* ordered In$_{0.875}$Ga$_{0.125}$Te [C2, no. 5], neutral Te vacancy defect (site 4 of 4), 32-atom cell, from the pure elements: MACE-MPA-0 (machine-learned potential) E$_{form}$ 1.30 eV
* CrRbSe$_{2}$ [P$\bar{3}$m1, no. 164]: SevenNet-0 (machine-learned potential) elastic tensor component C$_{44}$ 19.93 GPa, VRH Poisson's ratio 0.272, longitudinal wave velocity of the polycrystalline aggregate 3.903 km/s, speed of sound (shear waves, polycrystal) 2.183 km/s, Θ$_{D}$ (elastic) 246.1 K
* Al$_{4}$Ga$_{3}$CuBa$_{2}$ [P$\bar{4}$m2, no. 115], neutral Ga vacancy defect (4-fold site), 30-atom cell, from the pure elements: HSE06 (remark: doubtful: it includes the strain energy of another functional's geometry) E$_{form}$ 1.55 eV
* Au8Ge [I4/mmm]: PBEsol atomic volume 17.1 Å^3/atom